First-principles data

When ScCuTe2 in P3m1 is calculated with DFT (PBE), the bulk modulus B is 55 GPa. We ran PET-OMat-S (machine-learned potential) on β-NiGa (constrained to the NiAl lattice) and found that its bulk modulus B is 170 GPa. When ordered GaP0.25As0.75 in Amm2 (constrained to the Al4PAs3 lattice) is calculated with DFT (PBEsol), the bulk modulus B is 70 GPa. We ran PBE+D3 on BaLi2 in P6/mmm and found that its bulk modulus B is 10 GPa. We ran SevenNet-0 (machine-learned potential) on CsTlPb2F6 in R3 and found that its bulk modulus B is 28 GPa. When Ge (germanium) is calculated with DFT (PBEsol), the bulk modulus B is 68 GPa. In experiments on it, the bulk modulus is 77.2 GPa. We ran PBE+D3 on In3AlSbAs3 in P3m1 and found that its bulk modulus B is 51 GPa. We ran GFN1-xTB (tight binding) on ordered W0.75Mo0.25S1.5Se0.5 in Imm2 and found that its bulk modulus B is 58 GPa. We ran PET-OMAD-S (machine-learned potential) on L10 PdZn in P4/mmm and found that its bulk modulus B is 153 GPa. We ran PBE+D3(BJ) on NbMoS2Se2 in P3m1 and found that its bulk modulus B is 56 GPa. We ran EAM (force field) on ZrTa in P-3m1 (remark: doubtful: it relaxed to a cell whose proportions differ from the given one's by over 8%) and found that its bulk modulus B is 111 GPa. We ran SevenNet-0 (machine-learned potential) on Ce2YO3 in P-3m1 and found that its bulk modulus B is 167 GPa. We ran SevenNet-l3i5+D3(BJ) (machine-learned potential) on 3C-SiC in F-43m and found that its bulk modulus B is 208 GPa. When it is measured, the bulk modulus is 227 GPa (3C, Raman). We ran MACE-MPA-0 (machine-learned potential) on cubic caesium tin bromide and found that its bulk modulus B is 19 GPa. We ran PET-MAD-S 1.6+D3(BJ) (machine-learned potential) on γ-trisilicon tetranitride and found that its bulk modulus B is 297 GPa. When it is measured, the bulk modulus is 290 GPa (γ, spinel, equation of state). We ran DFT (PBEsol) on CaMgBiF in P4/nmm and found that its bulk modulus B is 46 GPa. When Hf3Si3N8 in P-6 is calculated with PET-MAD-S 1.6+D3(BJ) (machine-learned potential), the bulk modulus B is 143 GPa. We ran DFT (PBE) on InGaNAs in Pmm2 and found that its bulk modulus B is 81 GPa. When Hf8Al2C3N3 in P-3m1 is calculated with MACE-MPA-0 (machine-learned potential), the bulk modulus B is 189 GPa. When Ge3S2Se in P-3m1 is calculated with PET-MAD-S 1.6 (machine-learned potential), the bulk modulus B is 57 GPa. When In4NPAs2 in P-42m is calculated with PET-MAD-S 1.6 (machine-learned potential), the bulk modulus B is 72 GPa. When TaWMo2N4 in Pmm2 is calculated with PET-OMAD-S (machine-learned potential), the bulk modulus B is 337 GPa. We ran DFT (PBEsol) on fluorite-type PtGa2 in Fm-3m and found that its bulk modulus B is 133 GPa. When Zr2VCN2 in P3m1 is calculated with PET-OMAD-S (machine-learned potential), the bulk modulus B is 249 GPa. We ran SevenNet-0+D3(BJ) (machine-learned potential) on Cu2GaAlO4 in P-3m1 and found that its bulk modulus B is 173 GPa. We ran PBE+D3(BJ) on ordered GaTe0.5Se0.25S0.25 in Pm and found that its bulk modulus B is 29 GPa. We ran EAM (force field) on Ti2TaWCo8 in R3m and found that its bulk modulus B is 184 GPa. When LuSH in P4/nmm is calculated with r2SCAN+rVV10, the bulk modulus B is 101 GPa. When TiGeO4 in Cmmm (constrained to the SnGeO4 lattice) is calculated with rigid-ion Morse (force field), the bulk modulus B is 178 GPa. When Ca2Cd3Si in R-3m is calculated with PET-OMAD-S (machine-learned potential), the bulk modulus B is 51 GPa. When Pd3TeSe5 in P31m is calculated with PET-MAD-S 1.6 (machine-learned potential), the bulk modulus B is 39 GPa. We ran PET-OMAD-S+D3(BJ) (machine-learned potential) on ordered Mg0.5Zn0.5Se in P3m1 and found that its bulk modulus B is 56 GPa.